First-principles data

When tetragonal Sc-Zr-Pd compound ScZr<sub>4</sub>Pd<sub>5</sub> (P4/mmm) is calculated with r2SCAN meta-GGA, the Bader partial charge averaged over Sc sites is 1.59 e, the Bader partial charge averaged over Zr sites is 1.49 e and the Bader partial charge averaged over Pd sites is -1.51 e.
We ran r²SCAN+rVV10 on K2InNpCl6 (C2/m) and found that its net magnetic moment μ is 0.4 μ_B/atom.
We ran r2SCAN meta-GGA on CsV3O6(TeO3)2 (P63) and found that its electron effective mass in the ab plane is 29 m_e and its electron effective mass along the c axis is 8.0 m_e.
We ran r2SCAN meta-GGA on monoclinic Rb<sub>2</sub>GeO<sub>3</sub> (P2<sub>1</sub>/c) and found that its energy above the hull (EAH) is 0.0 meV atom⁻¹, its cohesion energy is 4.21 eV atom⁻¹ and its mass per unit volume is 4.03 g/cm³.
We ran r²SCAN+rVV10 on tetragonal rubidium indium telluride (RbInTe<sub>2</sub>) (I4/mcm) and found that its G-modulus is 13.2 GPa, its modulus of elasticity in tension is 32.6 GPa, its Poisson's ratio (μ) is 0.24, its mass per unit volume is 5.27 g/cm³, its bulk modulus of elasticity is 20.2 GPa and its universal anisotropy index A^U is 0.26.
When cubic potassium uranium niobium oxide (K<sub>4</sub>UNb<sub>3</sub>O<sub>12</sub>) (Im-3m) is calculated with HSE06 hybrid DFT, the theoretical band-gap energy is 2.7 eV.
When monoclinic cesium barium molybdenum fluoride (CsBa<sub>2</sub>MoF<sub>8</sub>) (P2/m) is calculated with r²SCAN+U, the hole effective mass along [001] is 22 m_e.
When monoclinic yttrium scandium indium carbide (Y<sub>2</sub>Sc<sub>4</sub>In<sub>3</sub>C<sub>3</sub>) (C2/c) is calculated with r2SCAN meta-GGA, the cell volume per atom is 20 A^3/atom.